Calculated properties

Within ωB97X-D3(BJ), gaseous Ru(acac)2(NH2)2(CO) (acac: acetylacetonate) (remark: a species has a lower, rearranged form) is found to have a magnitude of the dipole moment of 3.96 D.
one Zr atom on free-standing monolayer 1H-MoTe2 with one Mo vacancy was studied in r²SCAN+rVV10 (remark: not checked against measurements; leaving the opening costs more), where its barrier to cross the sheet from its most stable binding site equals 6.43 eV.
Within DFT (PBEsol), Si/Pd(100) (single adatom) is found to have a minimum adatom–Pd distance at the TS of the lowest-barrier hop of 2.19 Å, a perpendicular height at the transition state for the most favourable hop, referenced to the clean surface's highest atom of 1.64 Å, a Bader charge at the saddle point for the most favorable hop of 0.99 e and a magnitude of the Hirshfeld atomic spin population N↑ − N↓ of the adatom at the easiest hop's saddle point of 0.00 Bohr magnetons.
Ag replacing Ce in fluorite cerium(IV) oxide was studied in hybrid DFT (HSE06), where its d_NN(Ag–O) at q = -3 equals 2.56 Å and its Δr(Ag) from the lattice site, q = -3 equals 0.00 Å.
A Hf atom (in C7H12HfNO; bonded to N, O and 5 C, and to 2 O of the surface) of the adsorbed product of the step O-Hf(C5H5)(NMe2)2* + H2O → O-Hf(C5H5)(NMe2)(OH)* + HNMe2 (earlier: HfCp(NMe2)3 binds at O-H and loses NMe2 as HNMe2) on OH-terminated amorphous Ta2O5 (4.7 OH nm⁻²) (adsorbate coverage of 0.79 per nm²) was studied in r²SCAN+rVV10 (remark: one small patch, and a learned potential made the glass; the surface is metastable, as it has a lower form; the product may have lower forms), where its interatomic distance between bonded Hf and N atoms equals 2.05 Å, its interatomic distance between bonded Hf and O atoms equals 2.08 Å, its Hf-C bond length (min) equals 2.49 Å, its longest Hf-C bond distance equals 2.53 Å, its shortest Hf–O bond length to the surface equals 2.07 Å and its maximum bond length r_max(Hf–O_surf) equals 2.17 Å.
The nearest metal to an H on metal at an O vacancy holding one H (charge +1) in amorphous phase of In-Ga-Zn-O with 2:3:1 cation stoichiometry was studied in HSE06 ΔSCF on r²SCAN geometries (remark: not checked against measurements; a learned potential made the glass; without the cell's charged background, about 0.2 eV higher per unit of positive charge; some sites include a lasting rearrangement of the glass), where its Ga 2p core-level shift (CLS) averaged over 20 Ga sites and referenced to the mean Ga binding energy in the defect-free film equals 0.12 eV, its Ga 2p binding energy minus its mean value in the defect-free film (minimum over 20 Ga sites) equals -0.60 eV, its Ga 2p BE shift vs. the defect-free film's Ga mean (highest of 20 sites occupied by Ga) equals 0.68 eV, its Ga 2p XPS binding energy shift from the gallium average of the defect-free film, mean of the 13 sites coordinated to 3 O and 1 H equals 0.14 eV and its Ga 2p XPS binding energy shift from the gallium average of the defect-free film, mean of the 7 sites coordinated to 4 O and 1 H equals 0.09 eV.
Al on Ti's site next to interstitial H in rutile TiO2 (space group P42/mnm) (charge -1, spin 1/2, about C1 symmetry, nucleus: Ti with 6 O at 1.97 to 2.04 Å, with the most spin) was studied in PBEsol on HSE06 geometries (remark: not checked against measurements), where its quadrupole coupling constant eQV_zz/h for titanium-47 equals 6.41 MHz.
hydrolysis of the Si–O bond in SiF3-OHf(OH)3 (hafnium silicate cluster model) by water in aqueous solution (3 additional explicit water molecules, pure water, associative mechanism) was studied in ωB97M-V/C-PCM//B3LYP-D4 (remark: this method missed its lab check; includes the metal's uptake of water; the metal may hold too few waters; forms with a further bridge, which can be much lower, were left out), where its Gibbs free energy change for forming the third intermediate (adduct) from the isolated reactants at 25 °C equals -55.9 kJ/mol, its ΔG(INT4) vs. separated reactants (adduct, 25 °C) equals -38.8 kJ/mol, its Gibbs free energy of the fifth transition state (Si–O bond cleavage) relative to the separated reactants at 25 °C equals -23.6 kJ/mol and its ΔG_PC relative to isolated reactants (T = 25 °C) equals -59.3 kJ/mol.
Within r²SCAN+rVV10//rev-vdW-DF2, the reaction H2O2* + Cl* → OOH* + HCl* on Rh(111) precovered with 6.0 Cl per nm² (1.01 nm² cell) (remark: the same calculation in rev-vdW-DF2 missed its lab check on clean surfaces' barriers; only an estimate, as no saddle converged; the slab's lower magnetic state isn't used; the clean surface's value is doubtful; the top lies below the separated reactants or products) is found to have a TS energy shift, covered minus clean surface, gas-referenced of 0.33 eV.
Re on Mg's site in MgO (space group Fm-3m) (net spin 1 μB at charge 0 and 0 μB at charge -1) was studied in HISS (remark: such values missed their lab check), where its vertical emission energy for radiative electron capture at charge state 0 equals 0.24 eV, its vertical photoionization energy for electron emission from charge state -1 equals 2.72 eV, its vertical transition energy for radiative hole capture, initial charge state -1 equals 5.09 eV and its Franck-Condon photoionization energy for hole release from charge 0 equals 7.57 eV.
Within DFT (r2SCAN), Si diffusion along the Σ11 (332)[1-10] symmetric tilt grain boundary in bcc W (remark: this method missed its lab check) is found to have a migration barrier of the Si_W–V_W complex in the [1-10] direction of 2.49 eV, a migration barrier of the Si_W–V_W complex in the [11-3] direction of 1.99 eV, a Si interstitial(cy) migration barrier along [1-10] of 3.74 eV and a Si interstitial(cy) migration barrier along [11-3] of 2.27 eV.
An In atom (bonded to 5 O; 3.66 Å from the defect) at interstitial H (charge +1; as a hydroxyl; nearest metals In at 2.6 Å, Ga at 2.7 Å, In at 2.7 Å, In at 3.3 Å and In at 3.4 Å) in amorphous In-Ga-Zn oxide (In:Ga:Zn = 10:1:1) was studied in DFT (r2SCAN) (remark: such values missed their lab check, which had only other elements; a learned potential made the glass; includes a lasting rearrangement of the glass), where its ¹¹⁵In quadrupolar coupling constant C_Q equals -136 MHz and its electric field gradient asymmetry parameter equals 0.43.
Within r²SCAN on HSE06 geometries, Y on Hf's site next to a vacancy of O in HfO2 (space group Pca21) (charge +2, spin 1/2, on the O site with 3 Hf at a mean 2.10 Å, about C1 symmetry, nucleus: Y with 7 O at 2.17 to 2.82 Å, part of the defect, 2.34 Å from the atom with the most spin) (remark: the electron may be partly the host's own; the isotropic part lacks core polarization) is found to have a ⁸⁹Y Fermi contact coupling a_iso of 1.21 MHz and an A_dip(⁸⁹Y) (A∥ = A_iso + 2A_dip) of -0.65 MHz.
Within HISS, Sr on Zr's site in monoclinic ZrO2 (space group P21/c) (net spin 0 μB at charge 0 and 1 μB at charge -1, in a metastable form at charge 0) (remark: one charge is never the lowest (negative U)) is found to have a mass-weighted lattice relaxation ΔQ between the 0 and -1 charge states of 4.15 amu^½ Å and a maximum atomic displacement between charge states 0 and -1 of 0.56 Å.
MoO2(acac)2 adsorbed on Mo(110) precovered with 9.1 CO per nm² (1.75 nm² cell, acac: acetylacetonate) was studied in RPBE//rev-vdW-DF2 (remark: the same calculation in rev-vdW-DF2 missed its lab check on clean surfaces), where its energy of adsorption (negative = exothermic) equals 0.44 eV.
Within DFT (PBEsol), the band of the wag of NH2 bonded to Ga and Hf (one mode per cell) at the reacting site after the step N-H* + HfCl4 → N-HfCl3* + HCl on GaN(10-10), with one NH2 on each top Ga and one H on each top N (1.0 nm² cell) (remark: not checked against measurements; the product may have lower forms) is found to have an out-of-plane IR intensity per cell of 26 km/mol.
the aqueous YCl2(H2O)-OY(OH)2(H2O) + HCl reaction (Y–O cleavage, Y2O3 cluster model) (3 extra explicit H2O, [preassociated etchant] = 1 M, via initial coordination of the entering group to the metal) was studied in PBE0-D3(BJ)/SMD//B3LYP-D4 (remark: this method missed its lab check; the metal has fewer neighbors than in many solids, so may react far more easily than its film; the metal may hold too few waters; ωB97M-V's barriers on metals are below measured ones; forms with a further bridge, which can be much lower, were left out), where its ΔG‡(25 °C, largest rise from reactants or any earlier minimum) equals 47.2 kJ/mol and its log10 k (Eyring, per bond, k in s⁻¹, 25 °C, 1 M preassociated etchant) equals 4.5.
Within optB88-vdW//rev-vdW-DF2, MoCl5(a) → MoCl4(a) + Cl(a) on Si-terminated Mo3Si(110) predosed to a coverage of 17.7 Mo atoms/nm² (1.35 nm² surface supercell) (remark: the same calculation in rev-vdW-DF2 missed its lab check on clean surfaces' barriers; an adsorbed state may be short-lived; it may split as it lands; a reactant or product has no intact minimum; further bonds break past the saddle) is found to have an E_a from the adsorbed reactant of 0.05 eV.
Within binary-encounter-Bethe (BEB) theory on G0W0 levels//ωB97X-D3(BJ), gaseous Mg(NEtMe)2 (name: bis(ethylmethylamido)magnesium) (remark: not checked against measurements) is found to have an electron energy at the ionization cross section maximum of 70 eV.
The etch step (*N)2(*NH)Si(NH2) + HF(g) + HF(g) → (*N)(*NH)SiF(NH2) + *NH + HF(g) (HF breaking the Si-N back bond (to *N), with a second HF as the proton's relay) on β-Si3N4(0001) with a NH2 coverage of 6.0 nm⁻² and a NH coverage of 6.0 nm⁻² (surface unit cell of 1.50 nm²) was studied in transition-state theory on r²SCAN+rVV10 (remark: this method missed its lab check on barriers; a higher saddle may lie on the way; the products lie above the transition state; the saddle covers only a later part of the step), where its log10 of the kinetic constant in s⁻¹ for the adsorbed molecule passing over the barrier at 25 °C equals -19.9, its log10 of the kinetic constant in s⁻¹ for the adsorbed molecule passing over the barrier at 250 °C equals -6.0 and its log10 of the kinetic constant in s⁻¹ for the adsorbed molecule passing over the barrier at 600 °C equals 1.4.
Within DFT (r2SCAN), an O atom (bonded to 1 In and 3 Zn; 3.00 Å from the defect) at an O vacancy holding one H (charge -1; as H on metal; the missing O was bonded to 2 In and 2 Zn; nearest metals Zn at 1.9 Å, In at 1.9 Å, Zn at 2.1 Å, In at 2.4 Å and Zn at 2.7 Å) in non-crystalline In-Zn oxide of metal composition In:Zn = 1:3 (remark: not checked against measurements; a learned potential made the glass; it may ionize in a larger cell; metals trap two of the electrons, and in HSE06 such forms are almost never as stable as charge +1; without the cell's charged background, about 0.2 eV higher per unit of positive charge; with the core hole its sign may differ) is found to have an initial-state O 1s core-level shift (CLS) from the mean O binding energy in the defect-free film of -0.27 eV and an O 1s binding energy shift without final-state effects, relative to the same atom in the absence of the defect of -0.08 eV.
Within RPBE at r²SCAN's lattice, the V_Sc–H_i center in cubic scandium oxide (charge -2, C1 symmetry, local vibrational mode: the 2nd highest of 3, a bend or wag of H across its bond to O) is found to have a harmonic frequency ω of 944 1/cm.
Within r²SCAN molecular dynamics, a PKA on the Al sublattice of aluminum fluoride (α-AlF3, CN = 6 (F), 176 atoms, 0 K, knock-on along the Miller–Bravais direction [1 -0.81 -0.19 0.09], 38° from the closest bond, miss distance 1.0 Å to the F atom 3.4 Å in front) (remark: not checked against measurements) is found to have a displacement threshold energy E_d for creating a stable defect of any kind of 41.0 eV and a displacement threshold energy E_d for creating a Frenkel pair of any atom of 41.0 eV.
A Si atom (bonded to 1 O at 1.60 Å, 2 N at 1.72 to 1.76 Å and 1 Si at 2.59 Å; 1.4 Å from the defect's centre; 1.6 Å into the amorphous Si2N2O from the interface) at an O vacancy (charge 0; 2.8 Å into the amorphous Si2N2O from the interface) in a stack of Si2N2O on Si(001) was studied in r²SCAN ΔSCF on HSE06 geometries (remark: atoms' shifts narrowly missed their lab check; one small model of the interface; the frozen core made Si's shifts 12% too large in test molecules), where its Si 2p core-level shift relative to the same atom in the defect-free structure equals -0.53 eV.